PBEsol+DMFT gives the (110) surface of MgMnAu2 in P4/mmm (9.1 Å film) a largest lasting moment of a d shell in the paramagnet of 3.860 μB and a largest instantaneous moment of a d shell of 3.923 μB.